DFT results

We ran r2SCAN+rVV10 on the reaction Al-N + CH3OH → Al-OCH3 + H-N of one molecule with one Al-N bond in amorphous AlN (at one 1.86 Å bond picked for a low transition state, with the attacked Al bonded to 4 N, and the leaving N to 4 Al at angles of 86°, 107° and 162° to the bond, before the molecule comes) (remark: a learned potential made the glass) and found that its net charge on the attacked Al by Bader partitioning is 2.39 e and its Bader charge on the leaving N atom is -2.41 e.
We ran r2SCAN+rVV10 on the reaction Al-O + HF → Al-F + H-O of one molecule with one Al-O bond in LaAlO₃ glass (at one 1.77 Å bond picked as typical, with the attacked Al bonded to 4 O, and the leaving O to 1 Al and 3 La at angles of 98°, 101° and 139° to the bond, before the molecule comes) (remark: a learned potential made the glass) and found that its net charge on the attacked Al by Bader partitioning is 2.45 e and its Bader charge on the leaving O atom is -1.51 e.